Calculated properties

At the RPBE//rev-vdW-DF2 level, the reaction Al(CH3CH(CH2)CH3)(dmap)* → Al(CH3CH(CH2)CH3)* + dmap* on Al/Cu-terminated θ-CuAl2(101) (dmap: 1-dimethylamino-2-propoxide) (remark: this method puts whole depositions too far uphill) shows an energy change of the surface reaction, each species adsorbed on its own of 0.36 eV. According to rev-vdW-DF2, bond scission in SiH2Cl2* yielding SiH2Cl* + Cl* on Si-terminated TaSi2(10-12) after adsorption of an additional 11.8 Si atoms nm⁻² (supercell area of 1.53 nm²) (remark: not checked against measurements) has an energy change of the surface reaction, each species adsorbed on its own of -1.03 eV. At the RPBE//rev-vdW-DF2 level, the reaction Al(CH3)2I* → Al(CH3)2* + I* on Al-terminated D023-ZrAl3(110) (remark: this method puts whole depositions too far uphill) shows an energy change of the surface reaction, each species adsorbed on its own of -0.34 eV. According to RPBE//rev-vdW-DF2, the reaction TiBr* + H* → Ti* + HBr* on Si/Ti-terminated C54-TiSi2(131) (axes a < b < c) (remark: this method puts whole depositions too far uphill) has an energy change of the surface reaction, each species adsorbed on its own of 2.20 eV. At the rev-vdW-DF2//r2SCAN+rVV10 level, the reaction H* + H* → H2(g) (recombinative desorption) at two bonded surface atoms (In-H and N-H) on otherwise clean InN(10-10) (1.61 nm² cell) (remark: not checked against measurements) shows a net reaction energy to the desorbed, separated products of 1.76 eV, an energy of reaction to the adsorbed products (desorption not included) of 1.66 eV and an energy cost of desorbing the gaseous product from the surface of 0.10 eV. At the rev-vdW-DF2 level, the splitting of adsorbed CO into adsorbed carbon and oxygen atoms on the ruthenium (0001) surface already carrying 11.8 fluorine atoms per square nanometer (supercell area of 1.02 nm²) (remark: not checked against measurements) shows an energy change of the surface reaction, each species adsorbed on its own of 1.78 eV. According to RPBE//r2SCAN+rVV10, the reaction O-Al(iBu)2* + NH3 → O-Al(iBu)(NH2)* + isobutane (co-reactant's ligand exchange; following O-H* + Al(iBu)3 → O-Al(iBu)2* + isobutane; the grafted Al is bonded to one O and one OH of the surface) on (101) face of α-cristobalite (SiO2) bearing 4.9 single silanols (≡Si–OH) per square nanometre (cell area 1.63 nm²) (remark: not checked against measurements) has a reaction energy with reactants and products at infinite separation of -0.92 eV, a reaction energy from separated reactants to separated products at the most favorable site found of -1.40 eV, an energy of the adsorbed products relative to the separated reactants, prior to desorption of -0.48 eV and a ΔE for desorption of the volatile product of -0.44 eV. At the r2SCAN+rVV10//rev-vdW-DF2 level, CHNH2* dissociating to CNH2* + H* on Al/Cu-terminated η2-CuAl(001) (b < c < a) (remark: not checked against measurements) shows an energy change of the surface reaction, each species adsorbed on its own of 0.98 eV. According to rev-vdW-DF2//r2SCAN+rVV10, the ligand transfer F* + AlH(CH3)2 → H* + AlF(CH3)2, which hands H to a top In atom (originally bonded to 3 O and 3 F) on fluorine-terminated bixbyite-type In2O3(111) with a F surface density of 3.4 nm⁻² (1.78 nm² supercell) (remark: not checked against measurements) has a ΔE (separated reactants → separated products) of -0.43 eV, a ΔE_rxn (separated reactants → adsorbed products, before desorption) of -1.56 eV and a desorption energy of the gaseous reaction product of 1.12 eV. At the optB88-vdW//rev-vdW-DF2 level, the reaction Si3H8* → SiH3SiH2* + SiH3* on Si-terminated PtSi(011) (axes b < a < c) precovered with 3.8 CH3 per nm² (1.58 nm² cell) (remark: not checked against measurements) shows an energy change of the surface reaction, each species adsorbed on its own of -1.41 eV. At the r2SCAN on r2SCAN+rVV10 geometries level, the reaction W-O + H2S → W-SH + H-O of one molecule with one W-O bond in WO3 glass (at one 1.7 Å bond picked for a low transition state, with the attacked W bonded to 4 O, and the leaving O to 1 W) (remark: the same calculation in r2SCAN+rVV10 missed its lab check on reaction energies; a learned potential made the glass; other bonds change too; its cells are open ones, with large voids; the search is unsure in glasses with a metal; the attacked bond doesn't fully break) shows a Δ_rE relative to the infinitely separated molecule and glass, negative if exoergic of -0.78 eV. According to RPBE//r2SCAN+rVV10, the reaction O-H* + Zr(OtBu)4 → O-Zr(OtBu)3* + tBuOH (first ligand exchange) on hydroxylated monoclinic ZrO2(-111), with 4.5 bridging OH per nm² (1.33 nm² cell) (remark: not checked against measurements) has a reaction energy with reactants and products at infinite separation of 2.23 eV, a reaction energy from separated reactants to separated products at the most favorable site found of 0.44 eV, an energy of the adsorbed products relative to the separated reactants, prior to desorption of 2.40 eV and a ΔE for desorption of the volatile product of -0.18 eV. At the optB88-vdW//rev-vdW-DF2 level, the reaction cyclo[C(CH2O)CHCHCHCH]* → cyclo[C(CH2)CHCHCHCH]* + O* on Ir(100) (remark: not checked against measurements) shows an energy change of the surface reaction, each species adsorbed on its own of -0.26 eV. According to optB88-vdW//rev-vdW-DF2, H atom transfer from adsorbed AlHI2 to the Al-terminated Ni2Al3(10-11) surface, leaving AlI2* (remark: this method puts whole depositions too far uphill) has an energy change of the surface reaction, each species adsorbed on its own of 0.19 eV. According to rev-vdW-DF2, the reaction SiF2I2* → SiF2I* + I* on Mo/Si-terminated tetragonal MoSi2(110) (remark: not checked against measurements) has an energy change of the surface reaction, each species adsorbed on its own of -0.97 eV. At the RPBE//rev-vdW-DF2 level, PF2O* → PFO* + F* on Pt(111) (remark: not checked against measurements) shows an energy change of the surface reaction, each species adsorbed on its own of 1.10 eV. According to r2SCAN+rVV10, the etch step (*N)2Si(OH)2 + H2O(g) → (*N)Si(OH)3 + *NH (H2O breaking the Si-N back bond; once the site has reacted with 1 H2O) on amorphous Si3N4 with 4.3 NH2 and 4.3 NH per nm² (at the Si that starts bonded to O at 1.65, O at 1.66, N at 1.74 and N at 1.74 Å, whose 1.74 Å bond breaks, 1.16 nm² cell) (remark: not checked against measurements; its edge-sharing tetrahedra may be unusually reactive; one patch of a glass that a learned potential made; one site of one small amorphous model; the surface is metastable, as it has a lower form) has a ΔE (separated reactants → product) of -0.54 eV. At the optB88-vdW//rev-vdW-DF2 level, MoCl dissociation (MoCl* → Mo* + Cl*) on Mo3Si(110), Si terminated, at an Si precoverage of 5.9 per nm² (supercell area of 1.35 nm²) (remark: this method puts whole depositions too far uphill; the surface itself rearranges; the products may have a lower form, or attract) shows an energy change of the surface reaction, each species adsorbed on its own of 0.28 eV. According to RPBE//r2SCAN+rVV10, the etch step (*Ge)GeF3 + H2O(g) → *GeH + GeF3(OH)(g) (H2O breaking the last Ge-Ge back bond; once the site has reacted with 2 F2) on Ge(110), with one F on each top Ge atom (1.36 nm² cell) (remark: not checked against measurements; may include the relief of strain in an etched pit; other bonds change too) has a ΔE_rxn with reactants and products at infinite separation of -1.32 eV, a ΔE (separated reactants → adsorbed products) of -0.76 eV and an energy required to desorb the volatile reaction product of -0.56 eV. According to rev-vdW-DF2 on r2SCAN+rVV10 geometries, the reaction Zn-O + HBr → Zn-Br + H-O of one molecule with one Zn-O bond in amorphous InGaZnO4 (lowest found in a search over such bonds) (remark: the same calculation in r2SCAN+rVV10 missed its lab check on reaction energies; a learned potential made the glass; the search is unsure in glasses with a metal; the attacked bond doesn't fully break) has a Δ_rE relative to the infinitely separated molecule and glass, negative if exoergic of -0.65 eV. At the RPBE//rev-vdW-DF2 level, the transfer of one chlorine atom from NiCl2* to the surface, leaving NiCl*, on NiSi(111) (Ni/Si-terminated, 5.2 preadsorbed CH3/nm²) (supercell area of 1.16 nm²) (remark: this method puts whole depositions too far uphill; the layer rearranges into a higher form than its reference, and a lower one may exist; it may split as it lands) shows an energy change of the surface reaction, each species adsorbed on its own of -0.23 eV. According to r2SCAN+rVV10//rev-vdW-DF2, the reaction Al(C2H5)2(dmap)* → Al(C2H5)(dmap)* + C2H5* on Al-terminated NiAl(100) (dmap: 1-dimethylamino-2-propoxide) (remark: this method puts whole depositions too far uphill) has an energy change of the surface reaction, each species adsorbed on its own of -0.73 eV. At the r2SCAN+rVV10//rev-vdW-DF2 level, I atom transfer from adsorbed SiH2I to the Si-terminated Mo5Si3(110) surface, leaving SiH2* (remark: not checked against measurements) shows an energy change of the surface reaction, each species adsorbed on its own of -0.43 eV. According to rev-vdW-DF2//r2SCAN+rVV10, the reaction O-GaMe2* + O → O-GaOMe* + Me (ligand's substitution by a radical; following O-H* + GaMe3 → O-GaMe2* + CH4; the grafted Ga is bonded to one O and one OH of the surface) on hydroxylated β-Ga2O3(010) surface (5.8 terminal OH nm⁻², 5.8 bridging OH nm⁻²) (1.37 nm² supercell) (remark: not checked against measurements; its electronic state is in doubt) has a ΔE_rxn from the separated reactants to the adsorbed products, prior to desorption of -2.04 eV and an energy cost of desorbing the gaseous product from the surface of 0.22 eV. At the r2SCAN+rVV10//rev-vdW-DF2 level, the reaction H2O2* → OOH* + H* on Rh(111) precovered with 1.9 (MeCp) per nm² (1.57 nm² cell) (remark: not checked against measurements; an adsorbed state may be short-lived; the slab's lower magnetic state isn't used) shows an energy change of the surface reaction, each species adsorbed on its own of -0.43 eV. According to r2SCAN+rVV10, the etch step (*Si)Ge(OH)3 + H(g) → *Si• + GeH(OH)3(g) (H• breaking the last Ge-Si back bond, from the Ge side) on Si(111), with one H on each top Si atom (1.15 nm² cell) (remark: not checked against measurements) has a ΔE_rxn with reactants and products at infinite separation of -0.65 eV, a ΔE (separated reactants → adsorbed products) of -0.97 eV and an energy required to desorb the volatile reaction product of 0.31 eV. According to RPBE//r2SCAN+rVV10, the reaction SiH3* → SiH2* + H* (decomposition of an adsorbed fragment; the group's H moves to a surface C atom that is two bonds from its site) at two neighbouring top atoms (C-SiH3 and bare C) on otherwise H-covered diamond(111) (0.88 nm² cell) (remark: not checked against measurements) has a ΔE of -0.40 eV. At the HSE06-D3(BJ)//r2SCAN+rVV10 level, the reaction GeH3* → GeH2* + H* (decomposition of an adsorbed fragment; the group's H moves to a surface Si atom that is three or more bonds from its site) at the two atoms of one dimer (Si-GeH3 and Ge-H) on otherwise clean silicon (001)-(2×1) surface (2.36 nm² supercell) (remark: not checked against measurements; a bare dimer is flat rather than buckled in some state) shows a reaction energy ΔE of 0.45 eV and a ΔE to the best-site product found of -0.97 eV. At the rev-vdW-DF2 level, the reaction SiH2Cl2* → SiHCl2* + H* on Si-terminated IrSi(011) (axes b < a < c) precovered with 4.4 PF3 per nm² (supercell area of 1.57 nm²) (remark: not checked against measurements) shows an energy change of the surface reaction, each species adsorbed on its own of -0.24 eV. According to RPBE//rev-vdW-DF2, the reaction Ta(NH3)Cp(CO)* → Ta(NH3)(Cp)* + CO* on N-terminated ε-TaN(10-11) (remark: this method puts whole depositions too far uphill) has an energy change of the surface reaction, each species adsorbed on its own of 0.78 eV. According to rev-vdW-DF2, the surface reaction AlHF2_ads → AlF2_ads + H_ads on RuAl(110), Al/Ru termination (remark: this method puts whole depositions too far uphill) has an energy change of the surface reaction, each species adsorbed on its own of 0.15 eV. According to RPBE//rev-vdW-DF2, the reaction Mo(CH2CHCH2)(CO)2* → Mo(CO)2* + CH2CHCH2* on Mo(111) (remark: this method puts whole depositions too far uphill) has an energy change of the surface reaction, each species adsorbed on its own of 0.29 eV.